DFT results

Calculations on a-La0.6Sc0.4O1.5 deposited on 4H-SiC with r²SCAN with hybrid band edges (remark: a learned potential made the glass) yield a valence band offset (VBO, barrier for holes) of 2.03 eV.